- TiNiCu in I4mm, (103) surface: the study of adsorption in HSE06 (starting from r2SCAN's structures) (remark: on one of two sides that nearly tie) adsorption energy of O by HSE06 -2.96 eV, adsorption energy of N less that of O by HSE06 0.41 eV